Computed values

a Si vacancy near the interface of SiO2 on the polar faces of 4H-SiC (model 4) (1.3 Å from the SiO2/4H-SiC(000-1) interface (C face, interface 2), on the SiC side, site bonded to 4 C) was studied in HSE06 hybrid DFT (remark: one site in one model; one charge is only metastable; the defect moves or rebonds away from this site; this method missed its lab check), where its fixed-geometry -1 → -2 level above the valence-band edge of 4H-SiC equals 3.79 eV, its relaxation energy after the vertical transition from charge -1 to -2 equals 0.28 eV, its fixed-geometry -2 → -1 level above the valence-band edge of 4H-SiC equals 2.66 eV, its relaxation energy after the vertical transition from charge -2 to -1 equals 0.85 eV and its total mass-weighted displacement, -1/-2 equals 1.5 amu^½ Å.